{"compound": "Sr2PAt", "space_group": "R-3m", "system": "neutral At-on-Sr antisite, 28-atom cell", "method": "r2SCAN", "net magnetic moment of the simulation cell (spin only) [μ_B]": 0.998, "maximum local spin moment [μ_B]": 0.220}
{"compound": "CsRbAg2HfSe4", "space_group": "P2", "system": "neutral Hf vacancy, 36-atom cell, from the pure elements", "method": "HSE06", "remark": "doubtful: it includes the strain energy of another functional's geometry", "ΔE_f [eV]": 7.15}